Relaxed structures from a DFT study of an As vacancy near the interface of Al2O3 on As-terminated GaAs(001)

They can include metastable forms and reference structures, such as a clean host or a free molecule. Learned potentials proposed many of the starting structures, and made any amorphous part.

A periodic cell (Al56As55Ga48H4O78, charge -4, net moment 1 μB), relaxed in r2SCAN:
241
Lattice="11.3358 0 0 0 11.3358 0 -0.0883 -0.3394 31.3893" pbc="T T T"
As 9.613 3.396 0.2
As 3.68 3.55 0.258
As 1.147 6.541 0.294
As 7.501 7.2 0.335
As 1.111 0.499 0.429
H 0.084 5.48 0.52
As 10.248 10.029 0.496
As 4.91 10.117 0.716
As 6.593 0.573 0.923
Ga 8.549 5.238 1.493
Ga 11.264 2.43 1.667
Ga 2.726 5.261 1.719
Ga 5.405 2.656 1.768
Ga 11.31 8.111 1.765
Ga 5.906 8.137 1.893
Ga 2.863 11.032 1.9
Ga 8.587 10.876 2.064
As 7.085 3.91 3.075
As 4.252 6.707 3.094
As 9.871 6.652 3.142
As 1.36 3.818 3.189
As 1.471 9.467 3.216
As 4.204 1.138 3.337
As 9.96 1.092 3.311
As 7.157 9.494 3.471
Ga 8.456 2.5 4.63
Ga 5.663 5.286 4.557
Ga 11.296 5.256 4.598
Ga 2.857 8.047 4.641
Ga 2.75 2.493 4.728
Ga 8.57 8.002 4.747
Ga 0.037 10.913 4.652
Ga 5.651 10.987 4.728
As 1.412 6.642 6.044
As 1.403 0.994 6.111
As 7.1 1.056 6.092
As 4.253 3.896 6.053
As 9.892 3.868 6.072
As 7.063 6.633 6.085
As 4.232 9.506 6.075
As 9.974 9.489 6.088
Ga 11.294 2.401 7.514
Ga 5.658 2.466 7.5
Ga 2.823 5.26 7.514
Ga 8.497 5.255 7.534
Ga 0.035 8.072 7.518
Ga 5.667 8.094 7.503
Ga 2.824 10.909 7.541
Ga 8.523 10.918 7.501
As 4.262 1.014 8.904
As 1.39 3.821 8.906
As 7.093 3.834 8.931
As 4.24 6.69 8.91
As 9.922 6.685 8.925
As 7.102 9.499 8.915
As 9.928 0.955 8.954
As 1.418 9.483 8.957
Ga 2.809 2.394 10.342
Ga 5.684 5.29 10.328
Ga 5.69 10.938 10.345
Ga 8.518 2.404 10.357
Ga -0.015 5.245 10.366
Ga 2.821 8.06 10.396
Ga 8.52 8.098 10.4
Ga -0.024 10.835 10.449
As 4.266 3.847 11.673
As 4.252 9.533 11.74
As 1.408 0.979 11.781
As 7.134 0.976 11.778
As 9.853 3.869 11.759
As 1.417 6.622 11.784
As 7.093 6.663 11.781
As 9.954 9.368 11.917
Ga 5.66 2.445 13.094
Ga 0.02 2.515 13.149
Ga 2.846 5.171 13.179
Ga 5.708 8.159 13.156
Ga 2.823 10.882 13.242
Ga 8.465 5.268 13.334
Ga 8.562 10.911 13.272
Ga 11.219 7.68 13.472
As 4.262 1.097 14.509
As 4.263 6.753 14.521
As 1.379 9.344 14.53
As 9.998 1.095 14.589
As 6.926 3.799 14.639
As 1.359 3.914 14.614
As 7.088 9.498 14.673
Ga 9.796 6.278 15.081
Ga 0.132 10.899 15.926
Ga 5.704 11.097 15.94
Ga 2.82 2.484 15.962
Ga 8.58 2.583 16.038
Ga 5.453 5.257 16.031
Ga 2.743 7.958 16.069
Ga 8.629 8.124 16.169
As 10.112 4.318 16.852
As 1.741 5.743 17.051
As 9.531 10.193 17.147
As 3.72 10.116 17.162
As 1.894 0.561 17.396
As 3.737 4.259 17.481
As 6.9 6.777 17.529
As 7.108 1.07 17.561
H 5.98 2.121 17.777
Al 8.662 5.34 18.471
H 1.493 6.04 18.669
Al 10.053 9.875 19.37
Al 4.25 10.297 19.483
O 9.699 6.177 19.648
Al 6.374 7.431 19.725
O 8.259 4.296 20.018
O 10.918 8.368 19.962
O 5.298 0.34 20.069
O 5.094 8.806 20.101
O 8.433 10.168 20.128
Al 7.279 0.173 20.162
O 2.716 2.043 20.24
O 2.281 7.622 20.225
O 2.597 10.377 20.198
Al 1.486 0.611 20.319
O 5.485 3.299 20.406
Al 1.217 9.132 20.374
O 0.067 10.687 20.401
Al 4.437 1.847 20.514
Al 1.525 5.965 20.497
O 5.112 6.307 20.494
O 8.263 1.628 20.57
O 0.241 1.991 20.559
O 0.319 4.64 20.575
Al 3.953 7.619 20.728
Al 7.259 3.107 20.754
O 2.815 4.714 20.758
Al 9.872 4.798 20.839
O 7.73 7.786 20.792
Al 1.518 3.315 20.885
Al 9.577 7.468 20.874
Al 4.556 4.735 21.086
Al 9.979 1.693 21.267
Al 7.867 9.297 21.814
O 9.694 3.31 22.046
O 9.692 6.083 22.108
O 9.593 8.926 22.14
O 7.176 10.96 22.078
O 1.776 0.657 22.238
O 1.07 9.108 22.157
O 4.398 1.749 22.302
O 1.329 6.398 22.343
Al 10.927 10.141 22.33
O 10.131 0.418 22.469
O 3.768 7.752 22.466
O 7.006 2.999 22.554
O 1.47 3.47 22.835
O 4.806 4.56 22.822
Al 3.404 0.44 22.972
Al 2.049 7.913 22.955
O 4.135 10.29 23.015
O 6.678 8.569 23.169
Al 4.936 8.848 23.264
Al 5.431 2.691 23.388
Al 8.563 3.116 23.385
Al 1.352 1.828 23.506
Al 1.31 5.118 23.546
Al 7.478 0.268 23.696
Al 9.525 5.995 23.818
O 8.62 1.586 24.179
O 11.14 10.299 24.16
O 5.994 0.994 24.33
Al 10.016 0.413 24.45
O 8.512 4.565 24.355
O 8.757 7.427 24.446
O 2.745 1.184 24.463
O -0.033 1.745 24.52
O 11.114 5.465 24.521
O 2.713 5.642 24.533
O 8.611 10.457 24.536
Al 4.577 5.105 24.555
O 2.024 8.464 24.635
Al 6.729 7.711 24.805
O 4.97 3.378 24.922
O 4.914 8.271 24.94
O 6.294 5.974 25.008
Al 9.115 8.938 25.311
Al 0.753 9.513 25.354
Al 7.531 4.952 25.828
Al 3.45 9.04 25.773
Al 5.59 0.414 25.956
O 4.237 10.628 25.954
Al 2.837 0.578 26.15
O 7.57 8.546 26.247
Al -0.048 1.991 26.275
Al 10.833 5.117 26.298
Al 2.669 6.071 26.33
O 10.714 8.787 26.292
O 1.899 10.363 26.318
O 4.105 5.089 26.431
O 10.284 0.537 26.49
O 9.049 5.66 26.631
Al 4.73 3.445 26.699
O 10.612 3.488 26.675
O 4.442 1.567 26.79
O 1.651 1.87 26.793
O 6.961 0.106 26.895
O 6.57 3.894 26.938
O 3.119 7.715 26.937
O 1.065 5.662 26.952
Al 7.71 8.397 27.97
Al 11.1 8.755 28.118
Al 10.292 0.373 28.271
O 3.8 3.211 28.377
Al 8.872 5.639 28.413
Al 1.606 2.355 28.537
O 7.446 6.73 28.491
Al 6.916 0.179 28.611
O 9.383 8.655 28.601
Al 4.423 1.452 28.705
Al 6.812 3.6 28.712
O 1.01 7.658 28.683
Al 2.948 7.736 28.739
O 0.201 10.418 28.667
O 11.106 1.868 28.752
O 8.485 4.009 28.909
O 10.531 5.476 28.901
Al 1.014 5.764 28.915
O 5.12 -0.188 28.984
O 2.642 0.936 28.988
O 6.232 1.962 28.951
O 2.885 5.922 29.037
O 8.752 0.023 29.086
O 1.07 3.907 29.181
O 7.033 9.528 29.173
O 5.655 4.881 29.346
O 4.839 7.79 29.257
O 2.961 9.46 29.348
Al 10.533 3.591 29.396
Al 3.897 4.519 29.609
Al 1.779 10.793 29.583
Al 6.106 6.57 29.737
Al 4.807 9.559 29.698
Al 8.717 9.737 29.976
H 6.9 0.404 30.857

A periodic cell (Al56As55Ga48H4O78, charge -4, net moment 1 μB), relaxed in r2SCAN:
241
Lattice="11.3358 0 0 0 11.3358 0 -0.0883 -0.3394 31.3893" pbc="T T T"
As 9.583 3.464 0.234
As 3.647 3.62 0.279
As 1.13 6.62 0.291
As 7.47 7.273 0.343
As 1.085 0.567 0.421
H 0.066 5.561 0.522
As 10.216 10.099 0.508
As 4.875 10.188 0.72
As 6.561 0.645 0.918
Ga 8.524 5.329 1.513
Ga 11.24 2.508 1.692
Ga 2.703 5.349 1.725
Ga 5.378 2.734 1.775
Ga 11.286 8.195 1.768
Ga 5.875 8.219 1.905
Ga 2.828 11.119 1.907
Ga 8.552 10.96 2.066
As 7.047 4.006 3.088
As 4.213 6.805 3.111
As 1.328 3.918 3.203
As 9.839 6.758 3.158
As 1.432 9.564 3.231
As 4.167 1.231 3.346
As 9.92 1.177 3.325
As 7.118 9.591 3.481
Ga 8.422 2.605 4.641
Ga 5.626 5.39 4.573
Ga 11.26 5.364 4.61
Ga 2.718 2.599 4.741
Ga 2.819 8.155 4.656
Ga -0.001 11.014 4.673
Ga 5.614 11.092 4.738
Ga 8.533 8.114 4.766
As 1.353 1.119 6.127
As 7.05 1.177 6.105
As 4.208 4.015 6.075
As 9.841 3.995 6.083
As 1.368 6.757 6.061
As 7.016 6.752 6.103
As 4.185 9.626 6.089
As 9.922 9.613 6.117
Ga 5.615 2.593 7.524
Ga 11.253 2.553 7.523
Ga 2.783 5.394 7.539
Ga 5.62 8.224 7.518
Ga 11.312 8.18 7.532
Ga 8.476 11.066 7.527
Ga 8.436 5.373 7.56
Ga 2.779 11.039 7.551
As 4.207 1.153 8.925
As 1.347 3.966 8.94
As 4.193 6.827 8.942
As 1.353 9.614 8.947
As 7.053 9.634 8.924
As 9.85 1.171 8.968
As 7.016 3.98 8.977
As 9.87 6.79 8.952
Ga 2.777 2.557 10.376
Ga 8.457 2.615 10.449
Ga 5.624 5.443 10.399
Ga 11.251 5.35 10.424
Ga 2.76 8.214 10.399
Ga 8.441 8.2 10.402
Ga 11.25 11.029 10.367
Ga 5.649 11.085 10.352
As 1.342 1.12 11.749
As 4.194 9.681 11.724
As 7.059 1.141 11.807
As 4.191 4.011 11.775
As 1.337 6.785 11.809
As 7.043 6.799 11.849
As 9.84 9.632 11.792
As 9.767 4.094 11.92
Ga 11.185 2.51 13.132
Ga 5.679 2.645 13.182
Ga 5.651 8.34 13.168
Ga 2.833 11.104 13.189
Ga 2.741 5.361 13.266
Ga 11.185 8.15 13.254
Ga 8.375 10.968 13.297
Ga 8.484 5.682 13.661
As 1.424 9.57 14.448
As 4.241 1.262 14.54
As 9.911 1.044 14.614
As 1.275 3.836 14.572
As 4.286 6.805 14.578
As 7.097 9.459 14.743
As 7.02 3.925 14.767
Ga 10.072 7.099 15.158
Ga 5.636 11.067 15.826
Ga 2.78 8.165 15.947
Ga 0.01 10.833 15.988
Ga 8.524 2.425 16.116
Ga 2.745 2.511 16.063
Ga 11.128 5.112 16.113
Ga 5.512 5.326 16.173
As 9.692 9.306 16.843
As 3.673 10.192 17.137
As 1.932 5.971 17.16
As 1.786 0.572 17.425
As 7.098 6.748 17.44
As 7.048 0.905 17.52
As 3.726 4.278 17.524
As 10.077 3.493 17.634
H 6.033 2.007 17.837
Al 8.603 5.207 18.547
H 1.412 6.129 18.616
Al 10.105 9.692 19.172
Al 4.28 10.228 19.45
O 9.716 6.083 19.618
Al 6.419 7.304 19.635
O 5.317 0.266 20.048
O 10.963 8.249 19.963
O 5.111 8.713 20.001
O 8.541 10.133 19.997
Al 7.339 0.091 20.09
O 2.737 1.984 20.224
O 8.136 4.357 20.182
O 2.301 7.523 20.211
O 2.631 10.295 20.163
Al 1.496 0.542 20.262
Al 1.24 9.063 20.328
O 0.09 10.594 20.288
O 5.471 3.215 20.399
O 8.253 1.589 20.512
Al 4.447 1.757 20.52
O 5.138 6.229 20.466
O 0.274 1.927 20.568
O 0.349 4.605 20.581
Al 1.542 5.916 20.615
Al 3.991 7.547 20.688
O 7.749 7.735 20.731
Al 7.232 3.042 20.776
O 2.829 4.667 20.763
Al 9.875 4.721 20.825
Al 9.596 7.386 20.839
Al 1.534 3.253 20.867
Al 4.575 4.667 21.077
Al 9.985 1.628 21.2
Al 7.892 9.211 21.768
O 9.709 3.231 22.015
O 7.223 10.876 22.001
O 9.729 6.022 22.09
O 9.604 8.847 22.104
O 1.095 9.061 22.114
O 1.79 0.577 22.207
O 4.402 1.67 22.302
Al 10.928 10.066 22.254
O 10.138 0.342 22.399
O 1.352 6.359 22.389
O 3.794 7.699 22.428
O 7.005 2.902 22.563
O 1.487 3.418 22.831
O 4.817 4.491 22.815
Al 2.081 7.893 22.937
Al 3.403 0.362 22.962
O 4.153 10.221 23.008
O 6.7 8.504 23.137
Al 4.962 8.782 23.242
Al 5.433 2.611 23.39
Al 8.579 3.047 23.358
Al 1.357 1.761 23.462
Al 7.483 0.195 23.639
Al 1.33 5.057 23.571
Al 9.542 5.936 23.796
O 8.632 1.507 24.131
O 11.14 10.223 24.109
O 6.004 0.911 24.303
O 8.531 4.499 24.33
Al 10.023 0.338 24.375
O 2.739 1.122 24.445
O 8.768 7.365 24.427
O -0.032 1.664 24.471
Al 4.599 5.045 24.547
O 11.127 5.416 24.516
O 2.737 5.58 24.543
O 8.614 10.39 24.49
O 2.05 8.436 24.615
Al 6.759 7.651 24.782
O 4.991 3.318 24.921
O 4.939 8.214 24.92
O 6.314 5.915 24.984
Al 9.132 8.885 25.281
Al 0.76 9.476 25.326
Al 3.473 8.984 25.749
Al 7.549 4.891 25.803
Al 5.589 0.357 25.937
O 4.232 10.576 25.941
Al 2.829 0.532 26.138
Al -0.053 1.933 26.217
O 7.591 8.498 26.226
Al 10.842 5.067 26.289
Al 2.696 6.017 26.339
O 10.723 8.749 26.27
O 1.883 10.329 26.308
O 4.14 5.047 26.428
O 10.287 0.489 26.478
O 10.619 3.432 26.621
O 9.053 5.61 26.611
Al 4.755 3.4 26.697
O 4.436 1.518 26.773
O 1.632 1.822 26.788
O 6.957 0.057 26.883
O 6.591 3.852 26.932
O 1.078 5.612 26.939
O 3.134 7.675 26.926
Al 7.722 8.382 27.955
Al 11.107 8.743 28.096
Al 10.277 0.353 28.259
O 3.859 3.19 28.372
Al 8.869 5.612 28.39
Al 1.543 2.309 28.533
O 7.458 6.717 28.492
Al 6.91 0.143 28.597
O 1.01 7.632 28.65
O 9.393 8.645 28.593
Al 4.419 1.425 28.684
Al 6.816 3.571 28.711
Al 2.938 7.717 28.728
O 0.196 10.403 28.668
O 11.068 1.851 28.776
O 6.238 1.928 28.938
O 8.492 3.984 28.906
O 10.531 5.452 28.875
Al 1.014 5.734 28.885
O 5.109 -0.215 28.97
O 2.631 0.93 28.992
O 2.883 5.895 29.012
O 8.742 0.008 29.079
O 1.059 3.879 29.177
O 7.038 9.509 29.158
O 4.825 7.781 29.265
Al 10.512 3.58 29.42
O 5.676 4.872 29.351
O 2.936 9.443 29.352
Al 3.913 4.506 29.594
Al 1.763 10.786 29.591
Al 6.108 6.569 29.737
Al 4.775 9.549 29.707
Al 8.715 9.721 29.968
H 6.862 0.471 30.852

A periodic cell (Al56As55Ga48H4O78, charge -3), relaxed in r2SCAN:
241
Lattice="11.3358 0 0 0 11.3358 0 -0.0883 -0.3394 31.3893" pbc="T T T"
As 9.575 3.443 0.198
As 3.643 3.554 0.257
As 1.154 6.562 0.298
As 7.52 7.308 0.327
As 0.859 0.405 0.391
H 0.083 5.503 0.501
As 10.304 10.022 0.55
As 4.84 10.148 0.731
As 6.551 0.589 0.924
Ga 8.538 5.306 1.493
Ga 11.164 2.505 1.734
Ga 2.709 5.271 1.729
Ga 5.362 2.682 1.776
Ga 0.027 8.067 1.848
Ga 5.875 8.173 1.9
Ga 2.739 11.01 1.908
Ga 8.559 10.931 2.099
As 7.047 3.963 3.053
As 4.228 6.733 3.089
As 1.324 3.851 3.201
As 9.831 6.686 3.166
As 9.916 1.131 3.35
As 4.11 1.158 3.3
As 1.425 9.48 3.28
As 7.125 9.53 3.473
Ga 8.394 2.562 4.643
Ga 5.632 5.32 4.567
Ga 11.26 5.287 4.622
Ga 2.703 2.518 4.743
Ga 2.845 8.057 4.671
Ga 11.319 10.946 4.704
Ga 5.582 11.023 4.711
Ga 8.523 8.042 4.774
As 4.212 3.931 6.043
As 1.359 1.03 6.129
As 7.028 1.102 6.068
As 9.843 3.915 6.079
As 1.375 6.671 6.053
As 7.012 6.674 6.098
As 4.188 9.546 6.079
As 9.918 9.524 6.113
Ga 5.604 2.503 7.504
Ga 11.252 2.455 7.522
Ga 2.789 5.289 7.525
Ga -0.008 8.103 7.539
Ga 5.61 8.137 7.522
Ga 8.449 10.97 7.5
Ga 8.458 5.312 7.557
Ga 2.764 10.929 7.567
As 9.861 1.024 8.925
As 4.209 1.051 8.902
As 1.363 3.858 8.91
As 7.028 3.887 8.924
As 4.173 6.737 8.925
As 9.886 6.725 8.943
As 7.037 9.55 8.909
As 1.365 9.504 8.976
Ga 8.453 2.463 10.343
Ga 5.622 5.338 10.334
Ga 2.776 2.432 10.357
Ga 0.03 5.338 10.39
Ga 8.511 8.211 10.398
Ga 11.185 10.856 10.415
Ga 5.621 10.976 10.353
Ga 2.706 8.027 10.464
As 1.355 0.967 11.721
As 4.214 3.903 11.714
As 9.843 3.922 11.707
As 7.066 6.718 11.738
As 4.181 9.552 11.736
As 7.054 1.054 11.758
As 1.21 6.783 11.934
As 9.956 9.396 11.923
Ga 11.248 2.443 13.045
Ga 5.661 2.534 13.134
Ga 2.74 5.303 13.107
Ga 5.663 8.181 13.122
Ga 8.509 10.929 13.136
Ga 8.535 5.385 13.254
Ga 2.701 10.852 13.251
As 1.149 9.251 14.371
As 4.218 1.116 14.467
As 9.941 1.054 14.529
As 1.404 3.722 14.476
As 4.252 6.746 14.519
As 7.023 9.568 14.611
As 7.063 3.87 14.655
Ga 9.863 6.63 14.898
Ga 0.154 10.899 15.846
Ga 2.747 8.175 15.855
Ga 5.633 11.109 15.898
Ga 2.847 2.444 16.003
Ga 0.019 5.053 15.958
Ga 5.529 5.276 16.008
Ga 8.555 2.418 16.068
Ga 8.641 8.36 16.075
As 2.048 5.951 17.125
As 3.687 10.16 17.145
As 9.548 10.333 17.157
As 1.862 0.571 17.408
As 7.018 1.026 17.547
As 10.134 3.567 17.515
As 3.837 4.222 17.466
As 7.072 6.741 17.453
H 5.891 2.085 17.759
Al 8.704 5.236 18.517
H 1.48 6.019 18.577
Al 10.062 9.876 19.354
Al 4.267 10.279 19.45
O 9.762 6.134 19.622
Al 6.424 7.4 19.66
O 10.93 8.357 19.914
O 5.118 8.768 20.013
O 5.311 0.308 20.078
O 8.188 4.384 20.135
O 8.441 10.16 20.115
Al 7.286 0.164 20.156
O 2.748 2.024 20.237
O 2.287 7.558 20.192
O 2.617 10.329 20.177
Al 1.511 0.589 20.305
Al 1.229 9.103 20.344
O 5.5 3.272 20.415
O 5.151 6.281 20.435
O 0.087 10.668 20.395
O 8.268 1.629 20.548
Al 4.461 1.82 20.522
O 0.284 1.972 20.589
O 0.368 4.639 20.588
Al 1.567 5.94 20.607
Al 3.983 7.59 20.668
O 7.763 7.765 20.75
Al 7.264 3.099 20.782
O 2.858 4.703 20.753
Al 9.901 4.772 20.841
Al 9.606 7.443 20.839
Al 1.553 3.291 20.879
Al 4.602 4.723 21.086
Al 9.999 1.678 21.236
Al 7.894 9.277 21.786
O 9.719 3.29 22.033
O 9.743 6.077 22.094
O 9.621 8.906 22.11
O 1.088 9.072 22.126
O 7.197 10.94 22.073
O 1.815 0.618 22.226
O 4.425 1.719 22.31
Al 10.951 10.126 22.3
O 10.141 0.401 22.445
O 1.374 6.385 22.383
O 3.803 7.738 22.41
O 7.026 2.961 22.575
O 1.516 3.457 22.834
O 4.842 4.555 22.823
Al 2.096 7.919 22.941
Al 3.435 0.405 22.971
O 4.159 10.252 23.026
O 6.714 8.535 23.144
Al 4.975 8.813 23.238
Al 5.456 2.652 23.403
Al 8.594 3.094 23.381
Al 1.388 1.805 23.479
Al 1.346 5.092 23.573
Al 7.505 0.25 23.689
Al 9.554 5.979 23.802
O 11.179 10.293 24.13
O 8.65 1.567 24.177
O 6.023 0.968 24.343
O 8.544 4.547 24.348
Al 10.048 0.4 24.418
O 8.777 7.405 24.438
O 2.769 1.159 24.456
O 0.001 1.733 24.49
O 11.14 5.447 24.519
O 2.751 5.619 24.546
O 8.644 10.44 24.525
Al 4.612 5.086 24.557
O 2.069 8.464 24.618
Al 6.769 7.683 24.79
O 4.982 3.354 24.926
O 4.948 8.235 24.915
O 6.324 5.948 25.009
Al 9.14 8.921 25.293
Al 0.788 9.509 25.328
Al 7.557 4.924 25.824
Al 3.494 9.011 25.751
Al 5.617 0.386 25.967
O 4.264 10.6 25.953
Al 2.863 0.552 26.138
Al -0.004 1.982 26.238
O 7.602 8.532 26.243
Al 10.854 5.101 26.292
Al 2.703 6.048 26.335
O 10.744 8.772 26.26
O 1.916 10.35 26.319
O 4.139 5.07 26.447
O 10.319 0.539 26.469
O 9.07 5.638 26.627
Al 4.75 3.42 26.701
O 10.654 3.47 26.667
O 4.457 1.537 26.803
O 1.68 1.841 26.805
O 6.984 0.082 26.916
O 6.588 3.875 26.946
O 1.09 5.646 26.946
O 3.148 7.699 26.927
Al 7.745 8.408 27.97
Al 11.133 8.746 28.071
Al 10.318 0.395 28.241
O 3.816 3.194 28.384
Al 8.886 5.63 28.406
Al 1.622 2.352 28.543
O 7.471 6.74 28.49
Al 6.934 0.159 28.631
O 9.431 8.649 28.596
O 0.201 10.411 28.633
Al 4.433 1.433 28.717
Al 6.819 3.592 28.724
O 1.027 7.648 28.659
Al 2.955 7.729 28.723
O 11.129 1.87 28.773
O 8.492 4.008 28.913
O 10.547 5.467 28.895
Al 1.029 5.756 28.89
O 5.128 -0.212 28.988
O 6.239 1.949 28.967
O 2.899 5.919 29.035
O 8.801 0.054 29.089
O 2.637 0.934 29.059
O 1.091 3.908 29.188
O 7.122 9.551 29.193
O 4.848 7.811 29.257
O 2.935 9.452 29.346
Al 10.555 3.591 29.404
O 5.67 4.891 29.373
Al 3.906 4.513 29.608
Al 1.747 10.776 29.565
Al 6.126 6.594 29.727
Al 4.749 9.567 29.725
Al 8.812 9.771 29.933
H 6.85 0.407 30.855

A periodic cell (Al56As55Ga48H4O78, charge -3), relaxed in r2SCAN:
241
Lattice="11.3358 0 0 0 11.3358 0 -0.0883 -0.3394 31.3893" pbc="T T T"
As 1.754 1.187 0.063
As 9.647 3.434 0.062
As 1.098 6.581 0.265
As 7.499 7.21 0.298
As 3.841 3.814 0.413
As 10.282 10.179 0.44
H 0.073 5.509 0.583
As 4.944 10.171 0.728
As 6.618 0.643 0.896
Ga 8.616 5.274 1.412
Ga 0.012 2.432 1.461
Ga 11.248 8.26 1.648
Ga 5.505 2.748 1.802
Ga 2.741 5.453 1.756
Ga 2.91 11.243 1.755
Ga 5.956 8.218 1.885
Ga 8.624 10.945 2.005
As 1.347 3.922 3.117
As 7.157 4.041 3.078
As 9.896 6.764 3.098
As 4.273 6.875 3.116
As 1.475 9.659 3.07
As 10.002 1.212 3.211
As 4.238 1.253 3.32
As 7.19 9.604 3.45
Ga 0.005 5.392 4.53
Ga 5.694 5.426 4.526
Ga 8.545 2.629 4.571
Ga 2.867 8.282 4.559
Ga 0.066 11.062 4.56
Ga 2.764 2.647 4.655
Ga 8.602 8.118 4.707
Ga 5.689 11.116 4.684
As 7.146 1.201 6.042
As 4.269 4.041 6.018
As 9.925 4.04 6.034
As 1.462 6.812 5.979
As 10.009 9.635 6.035
As 1.415 1.154 6.062
As 7.067 6.79 6.077
As 4.249 9.676 6.052
Ga -0.005 2.602 7.443
Ga 5.688 2.613 7.429
Ga 0.061 8.207 7.437
Ga 8.554 11.062 7.436
Ga 8.505 5.403 7.485
Ga 2.879 5.451 7.474
Ga 5.655 8.253 7.48
Ga 2.846 11.09 7.478
As 4.281 1.193 8.865
As 9.93 1.182 8.87
As 1.423 4.026 8.88
As 7.078 4.005 8.899
As 9.941 6.833 8.877
As 1.448 9.622 8.876
As 7.113 9.654 8.879
As 4.271 6.851 8.974
Ga 0.025 11.064 10.231
Ga 2.864 2.616 10.284
Ga 8.491 2.586 10.297
Ga -0.024 5.409 10.335
Ga 8.514 8.215 10.326
Ga 5.699 11.104 10.279
Ga 5.762 5.453 10.391
Ga 2.786 8.24 10.399
As 1.473 1.105 11.632
As 7.074 1.206 11.735
As 9.867 4.001 11.741
As 4.245 4.07 11.73
As 4.302 9.669 11.704
As 9.886 9.735 11.656
As 7.287 6.746 11.898
As 1.277 6.85 11.852
Ga 11.298 2.47 12.956
Ga 5.699 2.688 13.135
Ga 5.759 8.245 13.077
Ga 2.922 11.122 13.123
Ga 8.481 11.108 13.144
Ga 2.786 5.428 13.195
Ga 11.105 8.334 13.246
Ga 8.767 5.322 13.626
As 1.331 3.824 14.399
As 1.421 9.68 14.413
As 9.959 1.165 14.531
As 4.305 1.283 14.53
As 4.314 6.893 14.526
As 7.15 9.57 14.562
As 6.984 3.953 14.789
Ga 9.37 8.389 15.211
Ga 10.807 5.042 15.531
Ga 2.757 8.247 15.855
Ga 0.161 11.11 15.936
Ga 5.708 11.118 15.91
Ga 2.761 2.602 16.022
Ga 8.498 2.452 16.1
Ga 5.442 5.427 16.179
As 1.593 6.222 16.791
As 9.685 9.988 17.046
As 3.707 10.213 17.144
As 1.909 0.678 17.432
As 10.098 3.678 17.436
As 3.434 4.575 17.424
As 7.081 6.76 17.496
As 7.096 0.945 17.576
H 6.027 2.036 17.809
H 1.126 6.564 18.192
Al 8.608 5.212 18.587
Al 10.034 9.764 19.364
Al 4.213 10.2 19.5
O 9.688 6.056 19.712
Al 6.36 7.299 19.697
O 10.864 8.263 19.968
O 5.017 8.665 20.021
O 5.281 0.226 20.107
O 8.425 10.079 20.082
Al 7.266 0.056 20.245
O 8.159 4.264 20.157
O 2.188 7.403 20.233
O 2.544 10.24 20.192
O 2.69 1.918 20.32
O 5.43 3.172 20.434
Al 1.155 9.003 20.397
O 0.039 10.588 20.405
Al 1.45 0.502 20.464
O 5.077 6.189 20.476
O 8.228 1.539 20.572
Al 4.404 1.71 20.617
O 0.223 1.893 20.634
O 0.314 4.559 20.647
Al 3.899 7.487 20.707
Al 7.207 3.001 20.811
Al 1.51 5.832 20.814
O 7.692 7.688 20.805
O 2.796 4.6 20.854
Al 9.841 4.699 20.928
Al 9.545 7.363 20.926
Al 1.492 3.193 20.995
Al 4.55 4.631 21.143
Al 9.948 1.594 21.307
Al 7.825 9.16 21.87
O 9.662 3.205 22.084
O 7.182 10.845 22.093
O 9.701 5.995 22.185
O 9.559 8.833 22.158
O 1.018 8.984 22.174
O 1.729 0.566 22.349
O 4.346 1.634 22.387
O 3.713 7.667 22.445
Al 10.882 10.052 22.399
O 10.093 0.326 22.502
O 1.291 6.294 22.535
O 6.977 2.84 22.591
O 1.439 3.372 22.948
O 4.819 4.481 22.853
Al 2.024 7.846 23.035
O 4.098 10.195 22.974
Al 3.355 0.336 23.11
O 6.625 8.47 23.176
Al 4.882 8.754 23.28
Al 5.427 2.535 23.449
Al 8.535 2.996 23.43
Al 7.474 0.145 23.737
Al 1.31 1.731 23.673
Al 1.276 4.997 23.75
Al 9.502 5.881 23.912
O 8.583 1.475 24.234
O 11.146 10.251 24.202
O 5.967 0.851 24.35
O 8.449 4.456 24.362
O 8.7 7.336 24.452
Al 9.996 0.337 24.578
O 2.693 1.033 24.6
O 11.221 1.734 24.648
Al 4.568 5.001 24.585
O 2.742 5.544 24.614
O 8.602 10.338 24.563
O 11.058 5.324 24.671
O 2.002 8.404 24.686
Al 6.677 7.621 24.831
O 4.952 3.275 24.933
O 6.235 5.886 25.024
O 4.87 8.209 24.954
Al 9.063 8.817 25.36
Al 0.713 9.431 25.415
Al 7.473 4.855 25.831
Al 3.412 8.968 25.847
Al 5.563 0.3 25.994
O 4.192 10.548 26.059
O 7.51 8.452 26.268
O 10.665 8.665 26.307
Al 2.764 0.498 26.391
Al 2.715 5.951 26.427
O 1.848 10.248 26.4
O 10.243 0.422 26.518
Al 11.227 1.937 26.459
O 4.127 4.945 26.51
Al 10.777 5.082 26.528
O 8.938 5.602 26.6
Al 4.757 3.322 26.702
O 4.495 1.518 26.819
O 1.632 1.96 26.767
O 6.949 -0.021 26.91
O 6.566 3.757 26.926
O 10.493 3.427 26.963
O 1.11 5.535 26.959
O 3.149 7.61 26.977
Al 7.642 8.315 27.996
Al 11.055 8.602 28.149
Al 10.275 0.201 28.306
Al 8.794 5.622 28.389
O 2.667 0.637 28.538
O 3.654 3.023 28.532
O 7.353 6.652 28.486
Al 6.921 0.066 28.63
Al 1.733 2.294 28.569
O 10.517 5.497 28.612
O 9.33 8.509 28.62
Al 4.436 1.312 28.689
O 11.144 1.694 28.655
Al 6.813 3.502 28.707
O 1.016 7.556 28.675
O 0.163 10.254 28.676
Al 2.946 7.638 28.778
O 6.226 1.872 28.947
O 8.468 3.978 28.869
Al 1.012 5.673 28.921
O 5.135 -0.288 29.015
O 2.878 5.812 29.025
O 8.726 -0.112 29.096
Al 10.489 3.461 29.066
O 0.996 3.826 29.126
O 6.994 9.428 29.216
O 5.635 4.765 29.29
O 4.812 7.686 29.311
O 2.964 9.344 29.38
Al 1.767 10.675 29.513
Al 3.892 4.441 29.641
Al 4.806 9.462 29.734
Al 6.056 6.453 29.768
Al 8.682 9.588 30.034
H 6.907 0.48 30.831
